Computed values

r²SCAN+rVV10 predicts that a free-standing rutile (P42/mnm) TiO2(001) slab with 10 cation layers (2×2 cell, 3 O replaced by 2 N, done 2 times on each face per 84 Å²) (remark: not checked against measurements) has a mean bond distance from N to its 3 nearest-neighbor cations at the surface where the vacuum level is lower of 1.94 Å, an average net charge from Bader partitioning for nitrogen bonded to 3 cations at the surface with the lower vacuum energy level of -1.43 e, a mean bond distance from N to its 4 nearest-neighbor cations at the surface where the vacuum level is lower of 2.00 Å, an average net charge from Bader partitioning for nitrogen bonded to 4 cations at the surface with the lower vacuum energy level of -1.43 e, a mean bond distance from O to its 2 nearest-neighbor cations at the surface where the vacuum level is lower of 1.85 Å and an average net charge from Bader partitioning for oxygen bonded to 2 cations at the surface with the lower vacuum energy level of -1.11 e.